Q: What does HSE give for gold at an interstitial site (Au_i) in GaN (gallium nitride) (charge 0, spin 1/2, about C1 symmetry, nucleus: Ga with 2 N at 1.90 to 1.91 Å, 1 Au at 2.29 Å and 3 Ga at 2.50 to 2.72 Å, part of the defect and with the most spin)?
A: The ⁶⁹Ga quadrupolar coupling constant CQ is -41.7 MHz, the ηQ is 0.70, the Voronoi atomic spin population ρ is 0.384 electrons, the PAW-sphere s spin population of the atom is 0.149 electrons, the net p-electron spin within the atom's projector augmented-wave sphere is 0.146 electrons and the integrated d spin density inside the atomic PAW sphere is 0.011 electrons.